First-principles data

1. CoMnV₂O₇ (space group C2), -1.5% uniaxial deformation along [010]: MACE-MPA-0 (machine-learned potential) strain energy 0.709 meV per atom, uniaxial stress σ (positive in tension) -1.116 GPa
2. MgCd₂ZnS₄ (space group P3m1), P3m1 ordered phase, 20% dissimilar pairs: PBE (remark: doubtful: it includes the strain energy of another functional's geometry) total energy minus that of the P3m1 configuration in which 40% of pairs are unlike -0.526 meV per atom